DFT results

[PBE+D3(BJ)] CuGaBr4 (space group #12), uniaxial strain ε = -1% along [010]: calculated smallest valence-to-conduction band gap at the same k-point = 0.442 eV
[HSE06@PBE] YAl3O6 (space group C2/m): calculated smallest valence-to-conduction band gap at the same k-point = 6.133 eV
[PBEsol] TiGeSi2N4O2 (space group #1), uniaxial strain ε = -1.2% along [010]: calculated smallest valence-to-conduction band gap at the same k-point = 2.788 eV
[HSEsol] ordered Mo0.75W0.25S2 (space group #44): calculated smallest valence-to-conduction band gap at the same k-point = 2.100 eV
[PBE0] wurtzite aluminum antimonide (space group #186): calculated smallest valence-to-conduction band gap at the same k-point = 2.215 eV; vs measured: AlSb (zincblende, F-43m): smallest direct gap = 2.3 eV (295 K, critical point E0, electroreflectance)
[PBE+D3(BJ)] Ga4TeSe3 (space group P3m1), +2.4% uniaxial strain along [11-20]: calculated smallest valence-to-conduction band gap at the same k-point = 0.312 eV
[GW (G₀W₀@PBEsol)] Al2PAs (space group R3m), +1% biaxial strain in the (0001) plane: calculated smallest valence-to-conduction band gap at the same k-point = 2.895 eV
[PBE0] scheelite-type LuVO4 (space group I41/a): calculated smallest valence-to-conduction band gap at the same k-point = 4.884 eV; vs measured: LuVO4 (I41/amd): band gap = 3.8 eV (single crystal)
[PBEsol+D3] ordered GaP0.5As0.5 (space group #156): calculated smallest valence-to-conduction band gap at the same k-point = 0.781 eV; vs measured: GaP0.5As0.5 (alloy, F-43m): smallest direct gap = 2.04 eV (polycrystal, 1e+17 carriers per cm³, 300 K, electroreflectance)
[PBE] Rb2ScAgBr6 (space group #225), (111) biaxial strain, ε∥ = +4.5%, ε⊥ = 0: calculated smallest valence-to-conduction band gap at the same k-point = 2.790 eV
[PBE+D3(BJ)] Hf2ZrSSe5 (space group #156), (0001) biaxial strain, ε = +0.5%: calculated smallest valence-to-conduction band gap at the same k-point = 0.903 eV
[LDA] Cs2PbSnBr6 (space group P4/mmm): calculated smallest valence-to-conduction band gap at the same k-point = 1.003 eV